{"compound": "triclinic Ag₂BeSiO₄", "space_group": "P1, #1", "system": "element: Ag", "method": "r2SCAN, harmonic", "one-dimensional root-mean-square displacement of silver at 298 K from r2SCAN [Å]": 0.115}
{"compound": "tetragonal AgAl₃Sb₂Te₂", "space_group": "P4̄m2, #115", "system": "element: Ag", "method": "r2SCAN+rVV10, harmonic", "one-dimensional root-mean-square displacement of silver at 298 K from r2SCAN [Å]": 0.171}